Computed values

formula & case & theory & remark & initial-state chemical shift of the Zn 1s binding energy from its mean in the defect-free film [eV] & defect-induced initial-state shift in the Zn 1s binding energy of the same atom [eV] \\
\hline
low-density a-InGaZnO$_4$ (ρ = 5.53 g/cm³) & Zn atom (bonded to 4 O; 3.41 Å from the defect) at interstitial H (charge -1; as H on metal; nearest metals Zn at 1.6 Å, Zn at 1.7 Å, In at 3.2 Å, In at 3.4 Å and Zn at 3.4 Å) & DFT (r2SCAN) & not checked against measurements; a learned potential made the glass; usually not the lowest form at this charge; without the cell's charged background, about 0.2 eV higher per unit of positive charge; with the core hole its sign may differ & 0.14 & -0.04 \\